the fourth transition state in the aqueous cleavage of the Si-N bond of Si(NH2)2(OH)-N(SiH3)2 (a cluster model of silicon nitride) by HF with HCl, 3 further explicit waters, etchant at 1 mol/L, its parts already together, associative path; at this point: H transfer by B3LYP-D4/C-PCM => Si-N bond distance (bond to the leaving group) 1.816 Å, magnitude of the imaginary vibrational frequency 434 cm⁻¹
first intermediate formed when water, aided by NH3, cleaves the Si-N bond of the silicon nitride model cluster Si(NH2)F2-N(SiH3)2 in aqueous solution, 3 further explicit waters, etchant at 1 mol/L, associative path; at this point: adduct by B3LYP-D4/C-PCM => Si-N bond distance (bond to the leaving group) 1.742 Å, internuclear separation R(Si–O) of the new bond 1.904 Å, angle between the newly formed bond and the leaving-group bond 89 °
sixth transition state in the aqueous cleavage of the Si-N bond of Si(NH2)2(OH)-NHSiH3 (a cluster model of silicon nitride) by acid hydrolysis with H3O⁺, 4 further explicit waters, etchant at 1 mol/L, associative path; at this point: Si-N breaks by B3LYP-D4/C-PCM => Si-N bond distance (bond to the leaving group) 2.940 Å, magnitude of the imaginary vibrational frequency 64 cm⁻¹
fifth transition state in the aqueous cleavage of the Si-N bond of SiF3-NHSi(OH)3 (a cluster model of silicon nitride) by H3PO4, 3 further explicit waters, etchant at 1 mol/L, associative path; at this point: Si-N breaks by B3LYP-D4/C-PCM => Si-N bond distance (bond to the leaving group) 3.132 Å, magnitude of the imaginary vibrational frequency 61 cm⁻¹
fifth intermediate in the aqueous cleavage of the Si-N bond of SiF2-NH in the ring SiF2NH(SiH2NH)3 (a cluster model of silicon nitride) by water (helped by H3PO4), 3 further explicit waters, etchant at 1 mol/L, associative path; at this point: adduct by B3LYP-D4/C-PCM => Si-N bond distance (bond to the leaving group) 1.940 Å
INT3 of H2PO4⁻ attack on the Si-N bond of the Si₃N₄ cluster model Si(NHSiH3)2(NH2)-NH2 in aqueous solution, 3 further explicit waters, etchant at 1 mol/L, associative path; at this point: adduct by B3LYP-D4/C-PCM => Si-N bond distance (bond to the leaving group) 1.973 Å, internuclear separation R(Si–O) of the new bond 1.667 Å, angle between the newly formed bond and the leaving-group bond 88 °
second transition-state structure of Si-N bond rupture in aqueous Si(NH2)3-N(SiH3)2 (Si₃N₄ cluster) by HF2⁻ plus NH4⁺, 3 further explicit waters, etchant at 1 mol/L, its parts already together, associative path; at this point: H transfer by B3LYP-D4/C-PCM => Si-N bond distance (bond to the leaving group) 1.762 Å, magnitude of the imaginary vibrational frequency 1075 cm⁻¹
first intermediate in the aqueous cleavage of the Si-N bond of Si(NH2)3-N(SiH3)2 (a cluster model of silicon nitride) by water (helped by acetic acid), 3 further explicit waters, etchant at 1 mol/L, associative path; at this point: adduct by B3LYP-D4/C-PCM => Si-N bond distance (bond to the leaving group) 1.759 Å, internuclear separation R(Si–O) of the new bond 1.874 Å, angle between the newly formed bond and the leaving-group bond 93 °
fourth transition state in the aqueous cleavage of the Si-N bond of SiF3-NHSiH3 (a cluster model of silicon nitride) by water, 2 further explicit waters, in pure water, associative path; at this point: H transfer by B3LYP-D4/C-PCM => Si-N bond distance (bond to the leaving group) 1.786 Å, magnitude of the imaginary vibrational frequency 449 cm⁻¹
the sixth transition state in the aqueous cleavage of the Si-N bond of Si(CH3)(NH2)2-NHSiH3 (a cluster model of SiCN) by two HF, 3 further explicit waters, etchant at 1 mol/L, its parts already together, associative path; at this point: Si-N breaks by B3LYP-D4/C-PCM => Si-N bond distance (bond to the leaving group) 2.538 Å, magnitude of the imaginary vibrational frequency 108 cm⁻¹
the fourth transition state in the aqueous cleavage of the Si-N bond of Si(NH2)2(OH)-NH2 (a cluster model of silicon nitride) by HF with HCl, 3 further explicit waters, etchant at 1 mol/L, its parts already together, associative path; at this point: Si-F forms by B3LYP-D4/C-PCM => Si-N bond distance (bond to the leaving group) 1.895 Å, magnitude of the imaginary vibrational frequency 129 cm⁻¹, Si···F distance for the bond being formed 2.625 Å, bond angle between the attacking and departing groups 68 °
second intermediate in the aqueous cleavage of the Si-N bond of Si(NH2)2(OH)-NHSiH3 (a cluster model of silicon nitride) by water, 6 further explicit waters, in pure water, associative path; at this point: adduct by B3LYP-D4/C-PCM => Si-N bond distance (bond to the leaving group) 1.732 Å
third transition state in the aqueous cleavage of the Si-N bond of Si(NH2)(OH)2-N(SiH3)2 (a cluster model of silicon nitride) by OH⁻ with N(CH3)4⁺, 3 further explicit waters, etchant at 1 mol/L, its parts already together, associative path; at this point: H transfer by B3LYP-D4/C-PCM => Si-N bond distance (bond to the leaving group) 1.851 Å, magnitude of the imaginary vibrational frequency 684 cm⁻¹
first intermediate formed when water, aided by H3PO4, cleaves the Si-N bond of the silicon nitride model cluster Si(OH)3-NHSiF3 in aqueous solution, 3 further explicit waters, etchant at 1 mol/L, associative path; at this point: adduct by B3LYP-D4/C-PCM => Si-N bond distance (bond to the leaving group) 2.003 Å
the third intermediate in the aqueous cleavage of the Si-N bond of Si(SiH3)2(NH2)-NHSiH3 (a cluster model of silicon-rich nitride) by water (helped by H3PO4), 3 further explicit waters, etchant at 1 mol/L, associative path; at this point: adduct by B3LYP-D4/C-PCM => Si-N bond distance (bond to the leaving group) 2.044 Å
first transition state in the aqueous cleavage of the Si-N bond of Si(CH3)(NH2)2-NHSiH3 (a cluster model of SiCN) by two HF, 3 further explicit waters, etchant at 1 mol/L, its parts already together, associative path; at this point: Si-F forms by B3LYP-D4/C-PCM => Si-N bond distance (bond to the leaving group) 1.712 Å, magnitude of the imaginary vibrational frequency 107 cm⁻¹, Si···F distance for the bond being formed 2.393 Å, bond angle between the attacking and departing groups 84 °
second transition state in the aqueous cleavage of the Si-N bond of Si(NHSiH3)(OH)2-NHSiH3 (a cluster model of silicon nitride) by two HF, 3 further explicit waters, etchant at 1 mol/L, its parts already together, associative path; at this point: Si-N breaks by B3LYP-D4/C-PCM => Si-N bond distance (bond to the leaving group) 2.639 Å, magnitude of the imaginary vibrational frequency 132 cm⁻¹
intermediate in the aqueous cleavage of the Si-N bond of Si(CH2SiH3)(OH)2-NHSiH3 (a cluster model of SiCN) by HF with HCl, 3 further explicit waters, etchant at 1 mol/L, its parts already together, associative path; at this point: adduct by B3LYP-D4/C-PCM => Si-N bond distance (bond to the leaving group) 2.087 Å, internuclear separation R(Si–F) of the new bond 1.702 Å, angle between the newly formed bond and the leaving-group bond 175 °
first intermediate of Si-N bond cleavage by OH⁻ in the silicon nitride cluster model SiF3-N(SiH3)2 in aqueous solution, 4 further explicit waters, etchant at 1 mol/L, associative path; at this point: adduct by B3LYP-D4/C-PCM (remark: a structure keeps a stray imaginary mode) => Si-N bond distance (bond to the leaving group) 1.743 Å, internuclear separation R(Si–O) of the new bond 1.713 Å, angle between the newly formed bond and the leaving-group bond 122 °
second intermediate in the aqueous cleavage of the Si-N bond of Si(OSiH3)(NH2)2-NHSiH3 (a cluster model of silicon oxynitride) by HF2⁻ with NH4⁺, 3 further explicit waters, etchant at 1 mol/L, its parts already together, associative path; at this point: adduct by B3LYP-D4/C-PCM => Si-N bond distance (bond to the leaving group) 1.713 Å, internuclear separation R(Si–F) of the new bond 1.715 Å, angle between the newly formed bond and the leaving-group bond 91 °
fifth intermediate in the aqueous cleavage of the Si-N bond of Si(NH2)2(OH)-N(SiH3)2 (a cluster model of silicon nitride) by HF with H3PO4, 3 further explicit waters, etchant at 1 mol/L, its parts already together, associative path; at this point: adduct by B3LYP-D4/C-PCM => Si-N bond distance (bond to the leaving group) 1.801 Å, internuclear separation R(Si–F) of the new bond 1.697 Å, angle between the newly formed bond and the leaving-group bond 93 °
first intermediate in the aqueous cleavage of the Si-N bond of Si(CH2SiH3)(OH)2-NHSiH3 (a cluster model of SiCN) by HO2⁻ (keeping its O-O bond), 3 further explicit waters, etchant at 1 mol/L, associative path; at this point: adduct by B3LYP-D4/C-PCM => Si-N bond distance (bond to the leaving group) 1.747 Å
second transition state for Si-N bond cleavage in the silicon nitride cluster model Si(NH2)3-NH2 by H3PO4 in water, 6 further explicit waters, etchant at 1 mol/L, associative path; at this point: Si-N breaks by B3LYP-D4/C-PCM => Si-N bond distance (bond to the leaving group) 2.997 Å, magnitude of the imaginary vibrational frequency 68 cm⁻¹
the second transition state in the aqueous cleavage of the Si-N bond of SiF3-NHSiH3 (a cluster model of silicon nitride) by OH⁻, 2 further explicit waters, etchant at 1 mol/L, associative path; at this point: H transfer by B3LYP-D4/C-PCM => Si-N bond distance (bond to the leaving group) 1.917 Å, magnitude of the imaginary vibrational frequency 833 cm⁻¹